Calculated properties

With r2SCAN with spin–orbit coupling, we obtain for holes in NaZnAs in P4/nmm, tetragonal (remark: The undoped crystal's own electrons and holes change the coefficient by 10 μV/K or more up to 10¹⁸ per cm³ at 900 K, and the second set's often at heavier doping and lower temperature too. Those values hang on the gap, and on giving electrons and holes the same relaxation time. r2SCAN usually makes a gap too narrow) a thermopower at 900 K for a doping level of 1e+18 cm⁻³ of 440 μV K⁻¹, a thermopower at 900 K for a doping level of 1e+19 cm⁻³ of 498 μV K⁻¹, a thermopower at 900 K for a doping level of 1e+20 cm⁻³ of 308 μV K⁻¹ and a thermopower at 900 K for a doping level of 1e+21 cm⁻³ of 132 μV K⁻¹.